DFT results

At the r²SCAN+rVV10 level, the reaction O-H* + Hf(NO3)4 → O-Hf(NO3)3* + HNO3 on β-phase Si3N4(0001) covered by 6.0 OH and 6.0 NH per nm² (1.50 nm² supercell) (remark: this method missed its lab check on barriers; includes a surface proton's move; the slab has a lower form) shows an Ea from the adsorbed state of 1.07 eV.
At the rev-vdW-DF2//r²SCAN+rVV10 level, the reaction SiH2Cl2(g) → SiH2Cl* + Cl* (dissociative adsorption; SiH2Cl goes to the Ge atom and Cl to the Sn atom) at the two atoms of one dimer (bare Ge and bare Sn) on otherwise H-passivated Ge(001)-2×1 surface (2.56 nm² surface cell) (remark: r2SCAN+rVV10 missed its lab check on barriers; a barrierless path may exist) shows an activation barrier from the adsorbed state of 0.70 eV, a transition-state energy relative to the separated reactants of 0.31 eV, an activation energy of the reverse reaction of 1.39 eV and an overall kinetic barrier (largest cumulative energy climb between any state and a later one) of 0.70 eV.
According to r²SCAN+rVV10, the reaction Si-H* + B2H6 → Si-B2H5* + H2 (ligand exchange on a hydrogen-ended surface) on Si(100)-(2×1), with one H on each dimer atom (1.18 nm² cell) (remark: not checked against measurements; other bonds change too) has an activation barrier from the adsorbed state of 1.35 eV, a transition-state energy relative to the separated reactants of 1.16 eV, an activation energy of the reverse reaction starting from the adsorbed products of 1.19 eV and an overall reaction barrier, maximum energy rise from any state to a subsequent state, including product desorption of 1.35 eV.
At the optB88-vdW//r²SCAN+rVV10 level, the reaction CH3S* → CH3* + S* at a full inhibitor layer of methanethiol (bound by MeSH → CH3S* + ½ H2; 6.3 per nm²) on clean ruthenium (0001) surface (1.57 nm² supercell) (remark: r2SCAN+rVV10 missed its lab check on layers' densities and losses) shows a barrier height of 0.73 eV.
According to ωB97M-V//r²SCAN+rVV10, the reaction CH4(g) + H* → CH3* + H2(g) (exchange with a surface group; the two bonds swap partners) at a surface Si atom on H-saturated 4H-SiC(0001) (0.98 nm² surface cell) (remark: not checked against measurements) has an activation barrier from the adsorbed state of 3.59 eV, a transition-state energy relative to the separated reactants of 3.48 eV, an activation energy of the reverse reaction starting from the adsorbed products of 3.39 eV and an overall reaction barrier, maximum energy rise from any state to a subsequent state, including product desorption of 3.59 eV.
According to RPBE//r²SCAN+rVV10, the reaction C2H3O2* + NH3 → AcOH + NH2* at a full inhibitor layer of acetic acid (bound by AcOH → C2H3O2* + ½ H2; 7.4 per nm²) on clean tungsten (110) surface (1.48 nm² supercell) (remark: r2SCAN+rVV10 missed its lab check on layers' densities and losses) has an Ea from the adsorbed state of 2.48 eV, a transition-state energy relative to the separated reactants of 2.53 eV, a reaction energy to the adsorbed products, relative to the separated reactants of 2.21 eV, a reaction energy from the separated reactants to the separated products of 0.76 eV, an E(separated products) − E(separated reactants), with the surface annealed of 0.01 eV and a ΔE_des (gaseous product) of -1.45 eV.
According to ωB97M-V//r²SCAN+rVV10, the reaction O-SiMe3* + H → O-SiMe2* + CH4 (ligand's removal by a hydrogen atom; following O-H* + SiMe3(NMe2) → O-SiMe3* + HNMe2; the grafted Si is bonded to one O of the surface) on low-cristobalite SiO2(101) with 4.9 single silanol groups per square nanometre (1.63 nm² surface cell) (remark: not checked against measurements; a lower path may exist) has an activation barrier from the adsorbed state of 1.24 eV, a transition-state energy relative to the separated reactants of 1.24 eV and an activation energy of the reverse reaction starting from the adsorbed products of 1.87 eV.
According to rev-vdW-DF2//r²SCAN+rVV10, the reaction O-H* + SiMe3(OMe) → O-SiMe3* + MeOH (first ligand exchange) on hydroxylated α-Al2O3(0001) with 15.3 bridging OH/nm² (1.37 nm² surface cell) (remark: r2SCAN+rVV10 missed its lab check on barriers) has an activation barrier from the adsorbed state of 1.51 eV, a transition-state energy relative to the separated reactants of 0.85 eV, a backward barrier from an intermediate of 0.16 eV and an overall reaction barrier, maximum energy rise from any state to a subsequent state, including product desorption of 2.15 eV.